| Formula | Space group | Case | Method | Remark | Result | measured |
|---|---|---|---|---|---|---|
| Zn2OS | Pmmn, no. 59 | - | PBEsol | - | calculated VBM–CBM gap 1.0 eV | ZnO0.5S0.5 (alloy): band gap = 2.6 eV (film) |
| ordered In0.2Ga0.8Sb0.4As0.6 | Imm2, no. 44 | - | PET-OMat-S (machine-learned potential) | - | arithmetic mean of the Voigt and Reuss shear moduli 29.05 GPa; Young's modulus (Voigt–Reuss–Hill average) 72.93 GPa; Poisson's ratio νH in the Hill approximation 0.255; empirically estimated Vickers hardness 4.386 GPa; longitudinal wave speed cL in a polycrystal 4.113 km s⁻¹; vt (polycrystal) 2.358 km s⁻¹ | - |
| ordered KFeAl0.5Ga0.5H6 | C2, no. 5 | (001) plane strained biaxially by -1.5% | HSE06 | - | calculated lowest direct bandgap 3.553 eV | - |
| RbCuMnTe2 | I-4m2, no. 119 | uniaxially strained by -1.2% along [001] | HSE12s | - | calculated VBM–CBM gap 2.0 eV | - |
| MnAg3 | P4/nmm, no. 129 | - | MS-B86bl | - | density of states within about 0.2 eV of the Fermi energy 0.444 states/eV per atom; spin polarization near the Fermi level -27.86 %; largest single-site spin moment (m_max) 3.700 μ_B | - |
| PdCu2Zn2 | R-3m, no. 166 | - | r2SCAN | - | density of states within about 0.2 eV of the Fermi energy 0.227 states/eV per atom | - |
| Pu2Pd2In | P4/mbm | - | PBEsol | not the ground state | mean atomic volume 22 A^3/atom | - |
| Nb10Pb7 | P-31m | -2.4% biaxial strain in the (0001) plane | PBEsol | - | calculated VBM–CBM gap 0.0 eV | - |
| In2Cu2BiSb | P-4m2, no. 115 | - | r2SCAN | doubtful: the k-mesh, or the interpolation on it, may be too coarse | density of states within about 0.2 eV of the Fermi energy 0.469 states/eV per atom | - |
| double perovskite Ba2CoMoO6 | - | - | PBEsol | - | net magnetic moment μ 0.3 μ_B/atom | - |
| HfW2N | P4/nmm | - | HSE06 | - | enthalpy of formation -0.8 eV atom⁻¹ | - |
| RbLi2YCl6 | R-3, no. 148 | using the RbLi2BiCl6 cell parameters | PBEsol | - | single-crystal elastic constant C33 21.36 GPa; single-crystal elastic constant C44 4.94 GPa; Poisson's ratio νH in the Hill approximation 0.271; longitudinal wave speed cL in a polycrystal 3.213 km s⁻¹; vt (polycrystal) 1.801 km s⁻¹; elastic Debye temperature θD 193.7 K | - |
| Sn3Cd3Se5Te | P4mm, no. 99 | - | r2SCAN | - | theoretical density 6.417 g/cm³; avg. NN distance rNN 2.848 Å; length of lattice vector a 4.192 Å; lattice constant c 17.91 Å; mean Cd-site bond distance (CN = 6) 2.954 Å | - |
| Sc6Bi2SbTe3 | C2/m | - | PET-OMat-S (machine-learned potential) | - | arithmetic mean of the Voigt and Reuss shear moduli 28.08 GPa; Young's modulus (Voigt–Reuss–Hill average) 72.49 GPa; Poisson's ratio νH in the Hill approximation 0.291; longitudinal wave speed cL in a polycrystal 3.893 km s⁻¹; vt (polycrystal) 2.115 km s⁻¹; elastic Debye temperature θD 236.3 K | - |
| ordered Sn0.25Ge0.5Si0.25S2 | P-4, no. 81 | - | r2SCAN | - | calculated lowest direct bandgap 2.923 eV | - |
| Ba2SnSb2 | Immm | on the lattice of Ba2SnBi2 | r2SCAN | - | density of states within about 0.2 eV of the Fermi energy 0.379 states/eV per atom | - |